- monoclinic NaOH (P21/m), Na-site Ba, 12.5% Ba doping: r²SCAN (remark: doubtful) total spin magnetic moment of the cell 0.125 μB, maximum site-projected spin moment 0.001 μB
- NiAs-type FeSe, (10-10)-oriented surface, 13.3-Å-thick slab: GGA-PBE density of states N(E) averaged over approximately EF ± 0.2 eV 1.096 states/eV per atom, spin polarization near the Fermi level -38.33 %, maximum site-projected spin moment 2.693 μB
- hexagonal WMoSb2 (P-6m2): GGA-PBE frequency of the lowest Γ-point optical mode (negative values denote imaginary frequencies) 137.8 cm⁻¹
- Ru2GaAl (P4/mmm), (110) surface, 4.2 Å film: GGA-PBEsol density of states N(E) averaged over approximately EF ± 0.2 eV 1.586 states/eV per atom
- Au3Ag2 (Immm): GGA-PBEsol average volume per atom 16.8 Å^3/atom
- Al2O3 (Pnnm), (010) surface, 19.4 Å film: HSE06@PBE calculated bandgap 4.96 eV; vs observed: bulk Al2O3 (hR10, R-3c): band gap = 8.7 eV (ceramic, >99% purity)
- cubic Ru3RhAl4 (Im-3m), Rh-site Ni, on 1 of 4 sublattice sites: MACE-MPA-0 (machine-learned potential) substitutional energy 0.74 eV
- monoclinic LaTi3Si4 (Pm), neutral Si vacancy defect (site 3 of 4), 32-atom simulation cell: GGA-PBEsol density of states N(E) averaged over approximately EF ± 0.4 eV 0.701 states/eV per atom
- D022 VNi3, (100)-oriented surface, 5.2-Å-thick slab: GGA-PBEsol E_vac − EF 4.74 eV
- rhombohedral B8N4AsP3 (R3m): SevenNet-0 (machine-learned potential) bulk elastic modulus 252 GPa
- monoclinic WMoS2Se2 (Cm), atomically thin sheet, 1 layer thick: vdW-DF directional harmonic mean hole mass ⟨1/mh*⟩⁻¹ 0.585 m₀
- trigonal PdAuSn2 (P-3m1): PET-MAD-S 1.6 (machine-learned potential) average volume per atom 21.4 Å^3/atom